DFT results

DFT (LDA) run on Li₅NaCl₆ (lithium sodium chloride) [C2/m, no. 12] finished: ρ = 2.311 g/cm^3, mean nearest-neighbor separation = 2.493 Å, cell parameter a = 18.61 Å, lattice constant b = 3.567 Å, c-axis lattice parameter = 6.208 Å, β angle of the conventional unit cell = 109.5 °
WC run on PtGeSTe [R3m, no. 160] finished: density of states within about 0.2 eV of the Fermi energy = 0.510 states/eV per atom, ⟨v_F⟩ = 8.351 10⁵ m/s